HSE run on BiTiLaO6 (No. 149), same cell size and shape as LaZrBiO6 finished: calculated energy gap = 2.99 eV
HSE run on ZnPtAgSc (No. 216), same cell size and shape as ScRhPtZn finished: electronic density of states near the Fermi level (within about 0.2 eV) = 0.374 states/eV per atom, average Fermi velocity = 8.211 10⁵ m/s
GGA-PBEsol run on K2ScSbTe3S (Pm), -2.4% uniaxial strain along [001] (remark: without LO-TO splitting) finished: highest optical phonon frequency at Γ = 240 1/cm
GGA-PBEsol run on ScRh3B2 (P6/mmm) finished: C33 = 335.3 GPa, C44 = 117.7 GPa, directionally averaged bare plasma frequency = 4.621 eV, in-plane Drude plasma frequency = 2.993 eV, unscreened plasma frequency along c = 6.793 eV, orientation-averaged ρλ product = 12.28 10⁻¹⁶ Ω m²
r²SCAN run on Ga3AlCa6As8 (No. 1) finished: density = 4.094 g cm⁻³, mean nearest-neighbour (NN) spacing = 2.610 Å, lattice parameter a = 6.634 Å, length of lattice vector b = 8.234 Å, length of lattice vector c = 8.236 Å, mean separation ⟨d⟩ between aluminum and its 4 closest neighbors = 2.467 Å
LDA run on Ba2AsTaO6 (No. 225) finished: directionally averaged hole effective mass (harmonic mean) = 0.335 mₑ
GFN1-xTB (tight binding) run on Sn2Si3Ge3 (No. 8) finished: bulk modulus B0 = 68 GPa
GGA-PBEsol run on RbKNa4H6 (C2/m) finished: enthalpy of formation = -0.19 eV per atom
vdW-DF2 run on RuMoVTa (No. 216) (remark: doubtful) finished: average Fermi velocity = 2.620 10⁵ m/s
AM05 run on Si2GeSn (No. 156), (10-10) biaxial strain, ε = -2% finished: electronic density of states near the Fermi level (within about 0.2 eV) = 0.126 states/eV per atom
rev-vdW-DF2 run on Ba4Se2STe (No. 47) finished: atomic volume = 37.8 Å³/atom
MACE-MPA-0 (machine-learned potential) run on BaSrCa2O2Se2 (P3m1), on the lattice of BaSrCa2O2S2 finished: softest optical mode frequency at q = 0 (negative if unstable) = 49.01 1/cm
GGA-PBEsol run on CoTe5 (No. 10), pressure: 2 GPa finished: longest Te–neighbour distance in the first coordination sphere = 3.135 Å, relative volume change = -3.695 %
r²SCAN+rVV10 run on ZnReNb2 (No. 123) finished: enthalpy of formation = -0.13 eV per atom
TM run on FePdCu2 (P4mm) finished: magnetic moment per atom = 0.78 μB per atom
r²SCAN run on Ca2RbO6I (No. 148) finished: density = 4.094 g cm⁻³, mean nearest-neighbour (NN) spacing = 2.060 Å, lattice parameter a = 6.116 Å, length of lattice vector c = 14.59 Å, mean separation ⟨d⟩ between calcium and its 6 closest neighbors = 2.388 Å
GGA-PBEsol run on RhRuSrP2 (No. 119) finished: electrical resistivity at 300 K = 33.7 μΩ-cm
r²SCAN run on LaTe2 (No. 12) (remark: doubtful) finished: static dielectric constant = 23.2
r²SCAN run on VYSe4 (No. 88) finished: electron effective mass m* = 1.40 mₑ
revTPSS run on Al3ZnSr3Si2 (No. 189) finished: atomic volume = 22.6 Å³/atom
PET-OMAD-S (machine-learned potential) run on Y6Ge3Se2S (No. 12) finished: polycrystalline shear modulus in the Voigt-Reuss-Hill approximation = 42.97 GPa, Young's modulus E in the Hill approximation = 107.1 GPa, highest phonon frequency at q = 0 for the cell used in the calculation = 225.9 1/cm, ΔE_mix vs. R-3m Y2GeSe and R-3m Y2GeS = 4.072 meV/atom, VRH Poisson's ratio = 0.246, longitudinal sound velocity vl (polycrystalline) = 4.801 km s⁻¹
r²SCAN run on CuAu-ordered AlGaN2, shear strain of +1.12% between the [100] and [001] directions finished: strain-induced change in total energy = 0.759 meV/atom, shear stress = 1.969 GPa
GGA-PBEsol run on Zn2La3Si (No. 65) finished: softest optical mode frequency at q = 0 (negative if unstable) = 24.68 1/cm, λ = 0.789, electron mean free path at 300 K = 2.321 nm
PBEsol+SOC run on ZnNiF4 (No. 82) finished: magnetic moment per atom = 0.33 μB per atom
HSE run on ScBa2AsS6 (No. 225) finished: calculated energy gap = 0.00 eV
HSE run on HfAuIn (F-43m), +2% biaxial strain in the (001) plane finished: calculated energy gap = 0.46 eV
HSE run on MnPd2Cu (Fm-3m) (remark: without LO-TO splitting) finished: highest optical phonon frequency at Γ = 213 1/cm
r²SCAN run on Cd2SrK2S4 (No. 12) finished: softest optical mode frequency at q = 0 (negative if unstable) = 49.91 1/cm
r²SCAN run on WYO4 (No. 15) finished: atomic volume = 12.1 Å³/atom
r²SCAN run on CuGePSe (R3m), on the lattice of CuGePS finished: softest optical mode frequency at q = 0 (negative if unstable) = 52.51 1/cm
r²SCANh run on ZnRbAs (No. 194), same cell size and shape as KZnAs finished: calculated energy gap = 1.53 eV
r²SCAN run on AlCo3 (No. 225) finished: electronic density of states near the Fermi level (within about 0.2 eV) = 0.739 states/eV per atom, average Fermi velocity = 3.556 10⁵ m/s, spin polarization near EF = -59.66 %, largest local spin magnetic moment μ_spin = 2.091 μ_B